{"formula": "bare TiN(100)", "case": "methanesulfonic acid adsorbed, 1.16 nm² cell", "xc": "r2SCAN+rVV10", "shortest oxygen–titanium distance, from the molecule to the surface [Å]": 2.34, "Q_Bader(adsorbate) [e]": -0.06}